formula & symmetry & system & functional & remark & result \\
\hline
rhombohedral Nb6Fe7 & R-3m & in the unit cell of Nb6V7 & PBEsol+DMFT & - & computed band gap E_g 0.00 eV \\
tetragonal AgInZnSiTe4 & I-4 & - & HSE06 & - & formation energy from the elements -0.16 eV per atom \\
Ti3Te4 & P63/m & on the lattice of Sb3Te4 & r2SCAN+SOC & - & DOS within ~0.4 eV of E_F 1.163 states/eV per atom \\
monoclinic CdSbO2F & P2_1/m & -2% uniaxial deformation along [010] & r2SCAN+D3(BJ) & - & direction-averaged hole mass m_h (harmonic mean) 0.831 m_e; E_strain 1.988 meV/atom; uniaxial stress (tension positive) -2.092 GPa \\
p-chloranil (C6Cl4O2) & - & biaxial ε_∥ = +0.75%, (001) plane & HSE06+D3 & doubtful & direction-averaged hole mass m_h (harmonic mean) 2.603 m_e \\
rhombohedral Pb4Sn3Se7 & R3m & - & MS0 & doubtful: it includes the strain energy of another functional's geometry & formation energy from the elements -0.44 eV per atom \\
Zr2TiCo2Si3 & Cmc21 & +1% biaxial strain in the (001) plane & HISS & - & computed band gap E_g 0.00 eV \\
orthorhombic WGe2 & Pnma & - & r2SCAN & - & optical reflectivity at a wavelength of 589 nm 45.66 %; index of refraction at 589 nm 4.869; index of refraction at 193 nm 2.256; imaginary refractive index (193 nm) 3.699 \\
monoclinic NiAgCu6 & P2/m & pressure: 7.5 GPa & HSEsol+SOC & - & DOS within ~0.2 eV of E_F 0.230 states/eV per atom \\
ReNi4 & I4/m & - & SevenNet-0 (machine-learned potential) & - & formation energy from the elements -0.06 eV per atom \\
cubic ordered Al0.5Ga0.5P0.25As0.75 & F-43m & - & r2SCAN & - & cell volume per atom 22.2 Å³/atom \\
Sc3Ni2Ag & P4/mmm & - & MACE-MPA-0 (machine-learned potential) & - & formation energy from the elements -0.43 eV per atom \\